PBEsol+D3(BJ) predicts that In3NP2 (P6_3mc) (remark: doubtful: it includes the strain energy of another functional's geometry) has an energy of formation of 0.03 eV/atom.
HSE06 hybrid DFT gives LuSc2S4 (C2/m) a theoretical band gap of 0.00 eV.
HSE06 hybrid DFT predicts that Ni2In (Fd-3m) has a density of states within about 0.2 eV of the Fermi level of 0.587 states/eV per atom.
MS0 predicts that Zr3Te (Pm-3m) has a volume of 21.7 Å³/atom.
DFT (PBEsol) gives Na2ScSbTe4 (P2/m) a mean electron mass of 0.17 m_e.
r2SCAN meta-GGA predicts that FrKI2 (R-3m) has a static permittivity of 5.3.
r2SCAN+SOC gives MgCuPtZn3 (Amm2) a density of states within about 0.4 eV of the Fermi level of 0.342 states/eV per atom and an energy of mixing from MgPt2Zn3 and MgCu2Zn3 in the P6/mmm structure of -27.47 meV/atom.
HSE06 hybrid DFT predicts that ordered Sn0.5Si0.5P (I-42d) has an energy of formation of 0.07 eV/atom.
HSE06 hybrid DFT gives Ba2Co3IrCu2 (Pm) (remark: doubtful) a volume of 22.4 Å³/atom.
r2SCAN meta-GGA predicts that ZrVGe (I4/mmm) has a volume of 16.9 Å³/atom.
DFT (PBEsol) predicts that Pb2Sn2ZnTe5 (P3m1) has a transverse speed of sound in a polycrystal of 1.715 km/s and an elastic Debye temperature of 179.3 K.
DFT (PBEsol) gives CdPb3Ga4O10 (P1) a volume of 14.9 Å³/atom.
MACE-MPA-0 (machine-learned potential) predicts that Ca4Ir3RhAg2 (Cm) has a shear modulus (Hill average) of 26.48 GPa, a Young's modulus (Hill average) of 71.67 GPa, a highest zone-centre vibration of the computed cell of 204.1 cm⁻¹, an energy of mixing from Ca2Rh2Ag and Ca2Ir2Ag in the Immm structure of 4.910 meV/atom, a Poisson's ratio (Hill average) of 0.353 and a longitudinal speed of sound in a polycrystal of 3.816 km/s.
HSE06 hybrid DFT predicts that ZrMoC2 (R3m) has a volume of 14.2 Å³/atom.
LAK predicts that LaTaSi (P4/nmm) (keeping the LaZrSi lattice) has a theoretical band gap of 0.00 eV.
r2SCAN meta-GGA gives Cs2Cd2SnTe4 (C2/m) (-3% axial strain in the [100] direction) a volume of 38.3 Å³/atom.
LAK gives Hf4ZnCu (P4/mmm) a volume of 19.8 Å³/atom.
BEEF-vdW predicts that Pd2InMg (Fm-3m) (remark: doubtful: it includes the strain energy of another functional's geometry) has an energy of formation of -0.63 eV/atom.
PET-MAD-S 1.6 (machine-learned potential) predicts that TlGeGaF6 (P3) has a volume of 17.1 Å³/atom.
DFT-LDA gives ordered MoSi0.5Ge0.5 (Cmmm) an energy of formation of 0.02 eV/atom.
r2SCAN meta-GGA predicts that CsCo2P2 (I4/mmm) (+1.6% axial strain in the [001] direction) has a lowest optical phonon at the zone centre (negative if imaginary) of 69.38 cm⁻¹.
r2SCAN meta-GGA predicts that GaAl5N3As3 (P3m1) has an energy of formation of -0.58 eV/atom.
SevenNet-0 (machine-learned potential) gives LaScPt2Zn (I-4m2) a bulk modulus of 101 GPa.
DFT (PBEsol) predicts that NiAs-type ScTe (P6_3/mmc) has a volume of 24.6 Å³/atom.
rev-vdW-DF2 predicts that ZrPt2S2Se4 (P3m1) (+4.5% shear strain between [11-20] and [1-100]) has a density of states within about 0.2 eV of the Fermi level of 0.126 states/eV per atom.
DFT (PBEsol) gives Cr2AlB2 MAB phase a density of states within about 0.4 eV of the Fermi level of 0.559 states/eV per atom and a highest zone-centre vibration of the computed cell of 890.2 cm⁻¹.
r2SCANh gives In3Al2P3As2 (Imm2) (under biaxial strain of +2% in the (001) plane, other dimensions fixed) a theoretical band gap of 1.57 eV.
EAM (force field) gives Ta4Au (I4/m) (+2% isotropic strain within the (110) plane) an energy relative to the unstrained cell of 9.055 meV/atom and a mean in-plane stress, positive in tension of 3.928 GPa.
AFQMC predicts that CaSrSTe (R3m) has a cohesive energy of 4.375 eV/atom.
r2SCAN+SOC predicts that HfV3P2 (I4mm) has a density of states within about 0.2 eV of the Fermi level of 0.717 states/eV per atom.
MACE-MPA-0 (machine-learned potential) predicts that ordered Mo2Si0.25Ge0.75 (P422) has a lowest optical phonon at the zone centre (negative if imaginary) of 59.84 cm⁻¹.
optPBE-vdW predicts that AgMg2GaTe4 (I-42m) has a mean electron mass of 0.12 m_e.